- rubidium molybdenum bromide (RbMoBr6) (space group R-3m): r2SCAN+rVV10 maximum local moment m_max 0.81 Bohr magnetons, saturation magnetisation μ_0M_s 0.05 T, magnetic energy difference ΔE = E_other − EFM (lowest-energy other order) 2 meV per magnetic atom
- As2TeS2 (space group Cm): r2SCAN+rVV10 net spin moment 0.00 μB per atom
- TiP2O6 (space group P-31c): r2SCAN+rVV10 net spin moment 0.00 μB per atom
- GeAs2Te4 (space group R3m): HSE06 theoretical band gap Eg 0.00 eV
- copper nickel oxide (CuNi4O8) (space group R-3m): r2SCAN+U formation energy -0.81 eV/atom
- Ba5(BO3)3Cl (space group C2221): r2SCAN ρ_calc 4.82 g cm⁻³, E_hull (compound itself excluded from the hull) -14 meV per atom, cohesive energy per atom 6.14 eV/atom
- lithium chromium arsenide (LiCrAs) (space group P4/nmm): PBE maximum local moment m_max 1.84 Bohr magnetons, saturation magnetisation μ_0M_s 0.00 T, abs((N_↑ − N_↓)/(N_↑ + N_↓)) at EF 0.0 %, magnetic energy difference ΔE = E_other − EFM (lowest-energy other order) -76 meV per magnetic atom
- Mg3OsH6 (space group P63/mmc): r2SCAN formation energy -0.24 eV/atom